Simulation summary

B2 MnNi (Pm-3m) / r2SCAN meta-GGA / bulk modulus K 151 GPa
MgMn<sub>5</sub>O<sub>8</sub> (I-4m2, tetragonal) / r²SCAN+rVV10 / bulk modulus K 150 GPa
Tb2CoOs3 (R-3m) / r2SCAN meta-GGA / bulk modulus K 191 GPa
Sc<sub>3</sub>S<sub>2</sub> (R-3m, rhombohedral) / r²SCAN+rVV10 / bulk modulus K 90 GPa